Computed values

Calculations on AlMoO4 (space group Cmmm) (start: r²SCAN) with spin-polarised G₀W₀@r²SCAN (with r²SCAN+U's spin-orbit coupling added) yield a G0W0 quasiparticle band gap including spin-orbit coupling (r2SCAN starting point) of 1.41 eV, a conduction band edge spin splitting (r2SCAN+G0W0 with SOC) of 0.00 eV and an E(lowest empty d) − E$_{CBM}$ (G₀W₀/r²SCAN + SOC) of 0.00 eV.